First-principles data

r2SCANh gives Mg3Zn3S4Te2 (P3m1) a computed E_g^dir of 1.217 eV.
r2SCAN meta-GGA gives Ti2V3 (Fmmm) a lowest Γ-point phonon frequency excluding acoustic modes (imaginary reported as negative) of -27.24 1/cm.